Calculated properties

With r2SCAN+U, we obtain for Li2FeTiO4 in Cm a max. atomic moment of 3.39 μ_B, a spontaneous magnetization of 0.00 T and a magnetic energy difference ΔE = E<sub>other</sub> − E<sub>FM</sub> (lowest-energy other order) of -58 meV per magnetic atom.
With r2SCAN, we obtain for a (110)-oriented surface of B2 CoGa (no spin) a work function Φ of 4.92 eV.
With the study of a defect in HSE06 (with r2SCAN's lattice and size correction), we obtain for Ti on P's site in Cu2P7 in C2/m a HSE06 acceptor ionisation energy of the defect, measured from the top of the valence band of 0.84 eV and an ionisation energy of the defect's deepest level with respect to the nearer band edge (HSE06) of 0.52 eV.
With RPBE, we obtain for a (112)-oriented surface of tetragonal Mn<sub>3</sub>Co<sub>4</sub>Ge in No. 139 a work function Φ of 3.95 eV.
Calculations on tetragonal Ni<sub>4</sub>Si in No. 87 with r2SCAN yield a cell volume per atom of 10.4 A^3/atom.
Calculations on rhombohedral Lu<sub>2</sub>Zn<sub>17</sub> in No. 166 with r2SCAN yield a ΔE<sub>f</sub> of -0.24 eV per atom.
With r2SCAN, we obtain for tetragonal RbPt<sub>4</sub>Ge<sub>4</sub> in No. 87 a ΔE<sub>f</sub> of -0.49 eV per atom.
Calculations on monoclinic Ca<sub>16</sub>IrSi<sub>7</sub>O<sub>32</sub> in No. 8 with r2SCAN yield a ΔE<sub>f</sub> of -3.15 eV per atom.
Calculations on a (001)-oriented surface of tetragonal NbNi<sub>6</sub>Te<sub>2</sub> in No. 107 with RPA, on RPBE's structures yield an OH adsorption energy E<sub>ads</sub> calculated within the random-phase approximation (RPA) of 0.50 eV.
With optB86b-vdW, we obtain for trigonal CdSb<sub>4</sub>Te<sub>7</sub> in No. 164 a total magnetic moment per atom of 0.00 Bohr magnetons per atom.
With HSE06, we obtain for tetragonal Cu<sub>2</sub>MgO<sub>4</sub> in No. 88 a calculated electronic band gap of 2.17 eV.
With HSE06, we obtain for tetragonal CrZn<sub>15</sub>Ge<sub>16</sub>P<sub>32</sub> in No. 82 a calculated electronic band gap of 1.27 eV.
With HSE06, we obtain for huntite-type terbium aluminum borate (remark: 4f levels left out) a calculated smallest valence-to-conduction band separation at the same k-point of 7.48 eV and a calculated energy gap including spin-orbit interaction of 7.41 eV.
With r2SCAN+rVV10, against HSE06's band edges, we obtain for the As interstitial (As<sub>i</sub>) in trigonal Bi<sub>4</sub>SiSe<sub>7</sub> in No. 164 a trap depth of the deepest defect level, relative to the nearest band edge of 0.22 eV.
Calculations on a (001)-oriented surface of tetragonal TiW<sub>7</sub> in No. 123 (sites: 1) with RPA, on RPBE's structures yield a ΔE_H* (RPA) of -0.97 eV, an OH adsorption energy E<sub>ads</sub> calculated within the random-phase approximation (RPA) of -1.83 eV and a RPA adsorption energy of H relative to that of OH of 0.86 eV.
Calculations on Co10GaB3 in Fm-3m (double counting: fixed, kelvin: 600) with r2SCAN+DMFT at 600 K with a fixed double counting yield a share of the density of states projected onto magnetic ions at the poorer gap edge in dynamical mean-field theory (0 if there is no gap or a wide band sets it) of 0.00 %.